Simulation summary

* orthorhombic ordered Ni2Ge0.5Si0.5 (Pmn21), (100) slab, 7.5 Å film: PBEsol WF 5.01 eV
* orthorhombic Lu2Se3 (Immm): PET-MAD-S 1.6 (machine-learned potential) enthalpy of formation -2.08 eV atom⁻¹
* LaY2AlO6 (Cmc21): mBJ calculated bandgap 5.23 eV
* hexagonal Hg2Th (P63/mmc), (11-20) slab, 9.7 Å film: r2SCAN average nearest-neighbour interatomic distance 3.008 Å, distance between the top and bottom atomic planes of the slab 7.903 Å, minimum interatomic distance 2.813 Å